Computed values

## Si(111) terminated with one F per outermost Si atom, etch step (*Si)3Si• + CH3Cl(g) → (*Si)3SiCl + CH3(g) (the dangling bond taking Cl from CH3Cl), 1.15 nm² slab cell
transition-state theory on HSE06-D3(BJ)//r²SCAN+rVV10 with a CCSD(T) cluster correction results
remark: this method missed its lab check on barriers; semilocal DFT tends to lower or remove radicals' barriers
log10 of the rate per vacant site in s⁻¹ for barrier crossing from the gas phase, 1 Torr and 25 °C: -0.7
log10 of the rate per vacant site in s⁻¹ for barrier crossing from the gas phase, 1 Torr and 250 °C: 1.0
log10 of the rate per vacant site in s⁻¹ for barrier crossing from the gas phase, 1 Torr and 600 °C: 2.1
log10 of the rate coefficient in s⁻¹ for crossing the activation barrier from the adsorbed state, 25 °C: 4.8
log10 of the rate coefficient in s⁻¹ for crossing the activation barrier from the adsorbed state, 250 °C: 8.1
log10 of the rate coefficient in s⁻¹ for crossing the activation barrier from the adsorbed state, 600 °C: 10.0

## amorphous SiO2 with 4.1 OH per nm², etch step (*O)SiF3 + SF4(g) → *OSF3 + SiF4(g) (SF4 breaking the last Si-O back bond; once the site has reacted with 2 HF), at the Si that starts bonded to F at 1.56, F at 1.57, F at 1.57 and O at 1.60 Å, whose 1.60 Å bond breaks, 1.45 nm² cell
transition-state theory on HSE06-D3(BJ)//r²SCAN+rVV10 with a CCSD(T) cluster correction results
remark: r2SCAN+rVV10 missed its lab check on barriers; one patch of a glass that a learned potential made; one site of one small amorphous model; the products lie above the transition state; the surface is metastable, as it has a lower form
base-10 logarithm of the reaction rate in s⁻¹ per unoccupied site, starting from the gaseous reactant at 1 Torr and 25 °C: -4.1
base-10 logarithm of the reaction rate in s⁻¹ per unoccupied site, starting from the gaseous reactant at 1 Torr and 250 °C: -2.3
base-10 logarithm of the reaction rate in s⁻¹ per unoccupied site, starting from the gaseous reactant at 1 Torr and 600 °C: -1.1
log₁₀[k(25 °C)/s⁻¹] for reaction from the adsorbed complex: 0.8
log₁₀[k(250 °C)/s⁻¹] for reaction from the adsorbed complex: 5.2
log₁₀[k(600 °C)/s⁻¹] for reaction from the adsorbed complex: 7.6

## Cl/Si(001)-(2×1), reaction P(SiH3)3(g) + Cl* → P(SiH3)2* + SiH3Cl(g) (exchange with a surface group; the two bonds swap partners) at a surface Ge atom next to Ge, in-plane supercell area 2.36 nm²
transition-state theory on HSE06-D3(BJ)//r²SCAN+rVV10 results
remark: not checked against measurements
log₁₀ of the rate of crossing the barrier from the gas, per free site, in s⁻¹, at p = 1 Torr and T = 400 °C: -4.9
log₁₀ of the rate of crossing the barrier from the gas, per free site, in s⁻¹, at p = 1 Torr and T = 600 °C: -4.1
log₁₀ of the rate of crossing the barrier from the gas, per free site, in s⁻¹, at p = 1 Torr and T = 800 °C: -3.5
log₁₀ of the rate of crossing the barrier from the gas, per free site, in s⁻¹, at p = 1 Torr and T = 1000 °C: -3.1
lg(k/s⁻¹), adsorbed state → TS, at 400 °C: 3.4
lg(k/s⁻¹), adsorbed state → TS, at 600 °C: 4.8